First-principles data

Within SevenNet-0 (machine-learned potential), tetragonal C2 Hg1 In1 La6 (P4/mmm) (remark: without LO-TO splitting) is found to have a maximum zone-center phonon frequency (no LO-TO splitting) of 357 1/cm.

Nb$_3$TaP$_4$ (Cc, #9) (Cc order with 38% unlike pairs) was studied in PBEsol, where its E$_f$ equals -1.09 eV/atom.

An atomically thin sheet of MoTaS$_2$Se$_2$ (+0.5% biaxial strain in its plane) was studied in r2SCAN, where its E$_{vac}$ − E$_F$ equals 5.74 eV.

In experiments on unstrained ZnO (zinc blende, F-43m), the band gap is 3.27 eV. Within GW (G0W0 from PBE), B3 zinc(II) oxide (+1% biaxial strain in the (111) plane) is found to have a theoretical E$_{gap}$ of 1.60 eV.

In$_2$GeSiO$_7$ (Cm, #8) was studied in r2SCAN, where its incompressibility equals 150 GPa.

Within r2SCAN, AlFeLa$_2$O$_6$ (Fm$\bar{3}$m, #225) is found to have a max. atomic spin moment m$_s$ of 3.903 μB.

PbSiGe$_6$ (Amm2, #38) (-0.8% uniaxial strain along [010]) was studied in PBEsol, where its mean atomic volume equals 25.0 Å³/atom.

Zn$_7$S$_6$Se (Imm2, #44) was studied in AM05, where its theoretical minimum direct band gap equals 1.807 eV.